an InCdTiCl6(11-20) slab in No. 149 (6.6 Å thick film) was studied in HSE06, where its average nearest-neighbor distance equals 2.418 Å, its slab thickness between the outermost nuclei equals 5.369 Å and its minimum nearest-neighbour distance equals 2.217 Å.